1. supported Rh_3 cluster on hydroxylated α-Al2O3(0001) at a bridging-OH density of 15.3 nm⁻², lowest form found, unreacted with the surface: rev-vdW-DF2 (remark: the same calculation in r2SCAN+rVV10 missed its lab check; a cluster changed between flat and heaped in this method; the flat form isn't level) −E_form per atom of the adsorbed cluster, relative to isolated adatoms (positive = stable) 1.52 eV, adatom detachment energy (one atom, final state an isolated adatom) 2.59 eV, energy per atom above the bulk-metal reference 3.22 eV, binding energy per atom relative to free atoms (positive = bound) 2.90 eV
2. Ni2Si in Pnma, No. 62, silicon-on-nickel-site plus nickel monovacancy pair: r2SCAN + transition-state theory with r2SCAN vibrations (remark: this method missed its lab check on diffusion in compounds) lg D of the migrating defect in the [001] direction (c axis), D in cm² s⁻¹, 300 °C -14.6
3. the reaction CH2NC(CH3)NC* → CHNC(CH3)NC* + H* on Ni(111): optB88-vdW//rev-vdW-DF2 (remark: not checked against measurements) ΔE of reaction with adsorbates at infinite separation -0.07 eV
4. SiH adsorbed on Si-terminated C54-TiSi2(111): RPBE//rev-vdW-DF2 (remark: the same calculation in rev-vdW-DF2 missed its lab check) E_f (vs. SiH4(g), H2(g)) 0.19 eV
5. monoclinic HfO2 in P21/c, No. 14, Zr_Hf center, charge -1, spin 1/2, about C1 symmetry, nucleus: Hf with 7 O at 2.04 to 2.26 Å, 3.41 Å from the atom with the most spin: DFT-HSE06 (remark: hardly checked against measurements for such a metal; the orbital term is left out, and may be large; the isotropic part lacks core polarization) A_iso(¹⁷⁷Hf) 6.93 MHz, axial hyperfine constant b of hafnium-177 with A∥ = a + 2b 0.20 MHz
6. dissociation of an isolated MoO2Cl2 molecule into MoO2Cl and Cl⁻ upon capture of a free electron: PBE0-D3(BJ)//ωB97X-D3(BJ) (remark: not checked against measurements) thermodynamic energy threshold E_thr at 0 K 0.69 eV
7. amorphous SiBCN network in which 8% of the atoms are hydrogen (simulation cell Si28B24N54C8H10), reaction B-C + HF → B-F + H-C of one molecule with one B-C bond, at the bond with the lowest transition state found: r2SCAN on r2SCAN+rVV10 geometries (remark: barely checked against measurements; the glass is a bond-switching model; this glass's gap and easiest reactions may be those of defects; probably about 0.2 eV too low, to judge by coupled cluster on molecules; the molecule may have easier ways to react) barrier to reaction from the molecule's energetically most favourable state beside the bond 0.88 eV
8. an isolated pair of neutral B and Ne atoms, lowest electronic state found: scalar-relativistic r2SCAN highest occupied one-electron energy level at an internuclear separation of 0.25 Å -5.23 eV, highest occupied one-electron energy level at an internuclear separation of 0.3 Å -5.16 eV, highest occupied one-electron energy level at an internuclear separation of 0.35 Å -3.81 eV, highest occupied one-electron energy level at an internuclear separation of 0.4 Å -2.88 eV, highest occupied one-electron energy level at an internuclear separation of 0.45 Å -2.75 eV, highest occupied one-electron energy level at an internuclear separation of 0.5 Å -2.69 eV
9. reaction GeCl4(g) + SiH2Cl2(g) → GeCl3SiHCl2(g) + HCl(g): PW6B95-D3(BJ)//ωB97X-D3(BJ) (remark: not checked against measurements) ΔH of reaction at 298 K 42.4 kJ mol⁻¹
10. single Cu adatom at a B-type step on Cu(111) with 50% Mg in the edge row, at every other site: r2SCAN+rVV10 (remark: this method missed its lab check on metal adatoms; the adatom is metastable, as it's lower once it enters or rearranges the surface; the added element's arrangement is assumed) energy change on adsorbing a free atom at the step's foot (negative if bound) -3.762 eV
11. bare wurtzite ZnO(10-10), reaction WF6 → WF5* + F* (dissociative adsorption), 1.34 nm² cell: transition-state theory on ωB97M-V//r2SCAN+rVV10 (remark: r2SCAN+rVV10 missed its lab check on barriers) lg(k/s⁻¹), adsorbed state → TS, at 100 °C 8.0, lg(k/s⁻¹), adsorbed state → TS, at 200 °C 9.1, lg(k/s⁻¹), adsorbed state → TS, at 300 °C 9.8, lg(k/s⁻¹), adsorbed state → TS, at 400 °C 10.3
12. wurtzite-structure AlN with 16.7% of its cation sites occupied by Y, (0001) film at +2% biaxial strain, one quasi-random Al40Y8N48 cell, single domain: DFT (LDA) (remark: not checked against measurements) e33 2.39 C/m², e31 -0.69 C/m², e15 -0.27 C/m², clamped-film piezoelectric coefficient e31,f -1.85 C/m²
13. Ti(NMe2)4 adsorbed on β-Si3N4(0001) with 6.0 NH2 and 6.0 NH per nm², coverage 0.67 per nm², intact: RPBE-D3//r2SCAN+rVV10 (remark: not checked against measurements) binding energy to the surface (negative if bound) -0.91 eV
14. Ga substituting for one Si atom in the outermost atomic layer of Si-terminated IrSi(011), axes b < a < c: r2SCAN+rVV10 on rescaled rev-vdW-DF2 geometries (remark: the same calculation in rev-vdW-DF2 missed its lab check on pure metals) substitution energy of Ga for Si (Ga referenced to gas-phase GaH3 minus 3/2 H2, Si to solid Si) -1.27 eV, segregation energy E_seg with respect to the same type of site at a depth of 4.5 Å (negative if this site is favoured) -0.67 eV
15. (0001)-oriented hexagonal La2O3 with a hydroxylated surface carrying 10.0 OH sites per nm², surface O atom (bonded to 4 La; 3.4 Å below the adsorbate-free surface's top heavy atom) beside the adsorbed product of the step O-H* + MoO2Cl2 → O-MoO2Cl* + HCl, coverage 0.83 per nm²: PBEsol ΔSCF on r2SCAN+rVV10 geometries (remark: its lab check passed, but had no case like this; one of several forms of this termination; the surface is metastable, as it has a lower form; the product may have lower forms; a little less sure, as it converged slowly) O 1s core-level binding energy (CLBE, from the surface's pre-adsorption vacuum level, aligned to one measured peak) 531.77 eV
16. La/F co-doped HfO2 (antipolar o-phase, Pbca, 12.5% La on cation sites, 6.25% F on anion sites), stress-free, one quasi-random Hf28La4O60F4 cell: DFT-PBEsol (remark: not checked against measurements) total energy relative to the ferroelectric orthorhombic phase (Pca21) -6.4 meV per formula unit
17. SiCl* dissociation to Cl* and Si* on the Mo(321) surface: harmonic transition-state theory on r2SCAN+rVV10//rev-vdW-DF2 (remark: the same calculation in rev-vdW-DF2 missed its lab check on barriers; the saddle is mainly another motion than the bond's breaking) log₁₀ of the forward rate constant kf (s⁻¹) at 200 °C 12.2, log₁₀ of the forward rate constant kf (s⁻¹) at 300 °C 12.2, log₁₀ of the forward rate constant kf (s⁻¹) at 400 °C 12.2, common logarithm of the rate constant of the back reaction in s⁻¹ per site, at 300 °C and unit coverages -0.7
18. complex formation in aqueous solution according to [Cu(H2O)4]⁺ + C2H3N3 ⇄ [Cu(C2H3N3)(H2O)2]⁺ + 2 H2O, ligand, in any protonation state: 1,2,4-triazole: ωB97M-V/SMD//B3LYP-D4 with no outer waters (remark: this method missed its lab check; the method's mean absolute error on like measurements is 8.1 log units) lg K for complex formation at 25 °C 5.1, standard Gibbs free energy change for the reaction at 25 °C -28.9 kJ mol⁻¹
19. system of two uncharged Cd atoms in free space, lowest electronic state found, head-on collision, by centre-of-mass energy: scalar-relativistic Hartree-Fock (remark: not checked against measurements) minimum interatomic separation R_min in a collision at 1000 eV 0.715 Å, minimum interatomic separation R_min in a collision at 3000 eV 0.516 Å
20. am-In2O3, In atom (bonded to 5 O; 3.55 Å from the defect) at interstitial H (charge -1; as a hydroxyl; nearest metals In at 2.6 Å, In at 2.7 Å, In at 2.8 Å, In at 2.9 Å and In at 2.9 Å): LAK on r2SCAN geometries (remark: such values missed their lab check, which had only other elements; a learned potential made the glass; it may ionize in a larger cell; metals trap two of the electrons, and in HSE06 such forms are almost never as stable as charge +1; includes a lasting rearrangement of the glass) QCC C_Q for In-115 271 MHz
21. Σ19 (32-50) twin boundary in WC-type WC: DFT-r2SCAN (remark: not checked against measurements) ideal work of separation 4.56 J/m²
22. oxygen vacancy in 3:1:2 amorphous In-Ga-Zn oxide (In:Ga:Zn cation ratio), 168-atom sample no. 6: HISS + transition-state theory with r2SCAN prefactors (remark: a learned potential made the glass; not checked against measurements; the highest saddle's energy is only estimated; corrected for the glass's own relaxation; a lower path may be missing) log10 D_eff [cm²/s] (T = 200 °C, EF = CBM, trapping at q = 0) -18.2
23. methyl-functionalized amorphous SiO2 (model of SiOCH) with 2.8 Si-CH3/nm² and 1.4 OH/nm², reaction O-H* + Ru(cymene)(chd) → O-Ru(cymene)(chd·H)* (Ru(cymene)(chd) = (1,3-cyclohexadiene)(p-cymene)ruthenium), 1.45 nm² cell: ωB97M-V//r2SCAN+rVV10 (remark: not checked against measurements; one patch of a glass that a learned potential made; the slab may have a lower form) reaction energy from the separated reactants to the adsorbed products -0.80 eV
24. clean RuAl(110) surface, Cl atom (in Cl4W; bonded to W, and to 2 Ru of the surface) of reacted WCl6 (split into Cl4W (on Al and Ru) and 2 × Cl (on Al and Ru)), coverage 1.00 per nm²: PBEsol ΔSCF on r2SCAN+rVV10 geometries (remark: not checked against measurements; other products may be lower) Cl 2p3/2 binding energy shift relative to Cl bonded to W in gas-phase WCl6 (work function of the adsorbate-free surface added) -2.17 eV